ordered In0.25Ga0.75Te [P3m1] was studied in DFT (LDA), where its lowest optical phonon at the zone centre (negative if imaginary) equals 17.12 cm⁻¹.
4H-Ge ((0001) biaxial strain, ε = -3%) was studied in GFN1-xTB (tight binding), where its lowest optical phonon at the zone centre (negative if imaginary) equals 36.95 cm⁻¹.
Ti2Si3C5 [R3m] was studied in DFT-PBEsol, where its lowest optical phonon at the zone centre (negative if imaginary) equals 66.84 cm⁻¹.
Within PET-OMAD-S (machine-learned potential), ordered InAs0.5P0.5 [P-4m2] ((001) biaxial strain, ε = +2.4%) is found to have a lowest optical phonon at the zone centre (negative if imaginary) of 60.05 cm⁻¹.
Within PET-MAD-S 1.6 (machine-learned potential), ordered InCl0.25Br0.75 [Cmmm] is found to have a lowest optical phonon at the zone centre (negative if imaginary) of -35.58 cm⁻¹.
Within PET-OMat-S+D3(BJ) (machine-learned potential), CaCdI4 [P2/m] is found to have a lowest optical phonon at the zone centre (negative if imaginary) of 40.75 cm⁻¹.
GaAlNP [R3m] was studied in DFT-PBEsol, where its lowest optical phonon at the zone centre (negative if imaginary) equals 119.6 cm⁻¹.
Al2InScO6 [P-3m1] was studied in DFT-PBEsol, where its lowest optical phonon at the zone centre (negative if imaginary) equals 109.5 cm⁻¹.
Within PET-OMAD-S (machine-learned potential), TlZn3PAs2 [P-6m2] is found to have a lowest optical phonon at the zone centre (negative if imaginary) of -52.96 cm⁻¹.
Within GFN1-xTB (tight binding), cubic AlP ((110) biaxial strain, ε = +1.2%) is found to have a lowest optical phonon at the zone centre (negative if imaginary) of 352.2 cm⁻¹.
Within GFN1-xTB (tight binding), ordered Ge0.25Si0.75 [R3m] ((0001) biaxial strain, ε = +3%) is found to have a lowest optical phonon at the zone centre (negative if imaginary) of 79.85 cm⁻¹.
Within DFT-PBE, ZnBe3O4 [Amm2] (uniaxial strain ∥ [010]: +2.25%, transverse dimensions constant) is found to have a lowest optical phonon at the zone centre (negative if imaginary) of 120.4 cm⁻¹.
LaBi2O4Cl [P4/mmm] was studied in PET-OMat-S (machine-learned potential), where its lowest optical phonon at the zone centre (negative if imaginary) equals 43.95 cm⁻¹.
Within Tersoff (force field), CSi3 [P3m1] (-0.5% [0001] uniaxial strain) is found to have a lowest optical phonon at the zone centre (negative if imaginary) of 200.6 cm⁻¹.
chloromagnesite (MgCl2) (ε_biax = +2.4% in the (0001) plane, all other strains zero) was studied in PBE+D2, where its lowest optical phonon at the zone centre (negative if imaginary) equals 145.7 cm⁻¹.
Within PET-OMAD-S (machine-learned potential), Nb2Ta2AsN3 [C2] is found to have a lowest optical phonon at the zone centre (negative if imaginary) of 122.5 cm⁻¹.
Zn2PBr [R3m] (+2% biaxial strain in the (0001) plane, other dimensions held) was studied in PBE+D3(BJ), where its lowest optical phonon at the zone centre (negative if imaginary) equals 48.97 cm⁻¹.
Within r2SCAN+D3(BJ), Li2O [Fm-3m] (ε_biax = +3.6% in the (001) plane, all other strains zero) (remark: doubtful) is found to have a lowest optical phonon at the zone centre (negative if imaginary) of 420.2 cm⁻¹.
LiBeAs [P4/nmm] (+1% uniaxial strain along [100]) was studied in PET-OMat-S (machine-learned potential), where its lowest optical phonon at the zone centre (negative if imaginary) equals 120.1 cm⁻¹.
Within CHGNet 0.3.0 (machine-learned potential), delta-WC is found to have a lowest optical phonon at the zone centre (negative if imaginary) of 373.3 cm⁻¹.
fluorite-type CoSi2 ((001) biaxial strain, ε = +1.6%) was studied in DFT-r2SCAN, where its lowest optical phonon at the zone centre (negative if imaginary) equals 318.2 cm⁻¹.
Within PET-OMAD-S (machine-learned potential), ordered Na0.5Li0.5Ge [C2] is found to have a lowest optical phonon at the zone centre (negative if imaginary) of 35.77 cm⁻¹.
Within PET-OMAD-S+D3(BJ) (machine-learned potential), ordered GaSb0.25As0.5P0.25 [P-42m] is found to have a lowest optical phonon at the zone centre (negative if imaginary) of 64.31 cm⁻¹.
Within DFT-PBEsol, half-Heusler BiPtY ((111) biaxial strain, ε = -1.5%) is found to have a lowest optical phonon at the zone centre (negative if imaginary) of 115.5 cm⁻¹.
Within DFT-PBEsol, α-cristobalite-like CO2 [P4_12_12] is found to have a lowest optical phonon at the zone centre (negative if imaginary) of 159.3 cm⁻¹, a mean electronic relative permittivity of 3.309, a long-wavelength refractive index (mean over directions) of 1.819 and a birefringence (extraordinary less ordinary index) of 0.004. When CO2 (cubic) is measured, the refractive index is 1.4 (at 589 nm, solid CO2).
Within GFN1-xTB (tight binding), PtS2 [P-3m1] ((0001) biaxial strain, ε = +1.6%) is found to have a lowest optical phonon at the zone centre (negative if imaginary) of -137.0 cm⁻¹.
Within SevenNet-0 (machine-learned potential), GeTiSe4 [Cmmm] is found to have a lowest optical phonon at the zone centre (negative if imaginary) of -71.54 cm⁻¹.
Ir6LiP4 [P-6m2] was studied in SevenNet-0 (machine-learned potential), where its lowest optical phonon at the zone centre (negative if imaginary) equals -31.86 cm⁻¹.
SiGe [P-6m2] (-0.8% biaxial strain in the (0001) plane) was studied in DFT-r2SCAN, where its lowest optical phonon at the zone centre (negative if imaginary) equals 77.03 cm⁻¹.
hexagonal close-packed Pd was studied in GFN1-xTB (tight binding), where its lowest optical phonon at the zone centre (negative if imaginary) equals 59.28 cm⁻¹.
wurtzite SiC (uniaxial strain ∥ [11-20]: -1.5%, transverse dimensions constant) was studied in EDIP (force field), where its lowest optical phonon at the zone centre (negative if imaginary) equals 307.9 cm⁻¹.
Within DFT-PBE, ordered Sn0.5Ge0.5O2 [Cmmm] ((001) biaxial strain, ε = -2%) (remark: doubtful) is found to have a lowest optical phonon at the zone centre (negative if imaginary) of 109.1 cm⁻¹.